Simulation summary

NaTl2AlF6 [No. 225] by hybrid DFT (HSE06) → theoretical minimum vertical gap between the valence and conduction bands 5.60 eV
Te2Cl [Fmmm] by r2SCAN+D4 → enthalpy of formation -0.22 eV/atom